{"formula": "Ca6AgIn", "sg": "P-6m2, no. 187", "xc": "DFT-PBEsol", "remark": "doubtful", "density of electronic states g(E) within roughly 0.2 eV on either side of the Fermi level [states/eV per atom]": 1.249}
{"formula": "NbAlB4", "sg": "Pmmm, no. 47", "case": "-1.2% (100) biaxial strain", "xc": "PBE+SOC", "density of electronic states g(E) within roughly 0.2 eV on either side of the Fermi level [states/eV per atom]": 0.216}